{"compound": "gas-phase dissociative ionization e⁻ + GeH3(SMe) → GeH3⁺ + SMe + 2 e⁻", "method": "B2GP-PLYP-D3(BJ)//ωB97X-D3(BJ)", "remark": "not checked against measurements", "thermochemical reaction threshold ΔE(0 K) [eV]": 11.04}
{"compound": "Pt3Bi2Se2", "space_group": "I213", "system": "r2SCAN-relaxed structure", "method": "HSE06 + Boltzmann transport with a constant relaxation time", "remark": "the same calculation in r2SCAN missed its lab check on Hall coefficients for a constant mean free path", "ordinary Hall effect (OHE) coefficient at 295 K (weak field, negative for electrons) [×10⁻¹⁰ m³/C]": 8.81}
{"compound": "orthorhombic Pca2_1 HfO2 with Al and Ce on 6.25% and 3.12% of the cation sites and compensating V_O on 1.56% of the O sites", "system": "fully relaxed Hf29Al2CeO63 supercell, one special quasi-random structure", "method": "r2SCAN", "remark": "not checked against measurements", "cell parameter a [Å]": 5.248, "cell length b [Å]": 5.025, "lattice parameter c [Å]": 5.048}
{"compound": "OH-terminated amorphous Al2O3 (7.2 OH nm⁻²)", "system": "reaction O-H* + Ru(tmm)(CO)3 → O-Ru(CO)3(tmm·H)* (Ru(tmm)(CO)3 = tricarbonyl(trimethylenemethane)ruthenium) at a full inhibitor layer of aniline (bound by aniline + OH* → C6H6N* + H2O; 4.5 per nm²), less one molecule per cell,, 10 Pa gas pressure, 1.11 nm² cell", "method": "transition-state theory on optB88-vdW//r²SCAN+rVV10", "remark": "not checked against measurements; a surface atom is drawn up, over an unknown barrier; from a constrained structure, not a true saddle; one patch of a glass that a learned potential made; the final products' energy is unknown; the slab has a lower form; with estimated vibrations", "log10(net TOF / s⁻¹) at 150 °C, without competing reactions": -36.9, "log10(net TOF / s⁻¹) at 250 °C, without competing reactions": -30.2, "log10(net TOF / s⁻¹) at 350 °C, without competing reactions": -25.6}
{"compound": "InGaZnO4", "space_group": "P2/m", "system": "complex formed by N substituting for O and Al substituting for Ga (NO–AlGa), Ga and Zn ordered in rows, charge +2, C1 but nearly Cs symmetry, local vibrational mode: the highest of 4 found about its light atoms, mainly a stretch of O-N", "method": "HSE06 at r²SCAN's lattice", "remark": "its lab check passed, but had no case like this; the defect has a further local mode, which wasn't calculated", "harmonic vibrational frequency [cm⁻¹]": 1141}
{"compound": "OH-terminated amorphous HfO2 (6.7 OH nm⁻²)", "system": "reaction Hf(NEtMe)4 → HfC12H32N4(H)* (in which the surface's O-H bond parts, with what it took from the surface in brackets; Hf(NEtMe)4 = tetrakis(ethylmethylamido)hafnium) at a full inhibitor layer of trimethoxy(propyl)silane (bound by Si(nPr)(OMe)3 + H* → SiC5H13O2* + CH4O; 2.5 per nm²), 10 Pa gas pressure, 1.19 nm² cell", "method": "transition-state theory on ωB97M-V//r²SCAN+rVV10", "remark": "not checked against measurements; an unconfirmed saddle; one patch of a glass that a learned potential made; other bonds change too; the product can fall back, so it assumes a further step that takes 1 s; with estimated vibrations", "log10(net TOF / s⁻¹) at 150 °C, without competing reactions": -20.4, "log10(net TOF / s⁻¹) at 250 °C, without competing reactions": -20.1, "log10(net TOF / s⁻¹) at 350 °C, without competing reactions": -20.1}
{"compound": "ScSi", "space_group": "Cmcm", "system": "C substituting for Si (CSi)", "method": "LAK + defect scattering theory", "remark": "not checked against measurements", "direction-averaged residual resistivity per atomic percent in the dilute limit [μΩ cm per at.%]": 10.7}
{"compound": "loss of Cl⁻ from gaseous ZrCl3(NC4H8)⁻ to give ZrCl2(NC4H8)", "system": "ligand: pyrrolidino", "method": "ωB97M-V//ωB97X-D3(BJ)", "remark": "not checked against measurements", "dissociation energy D_0 [eV]": 2.51}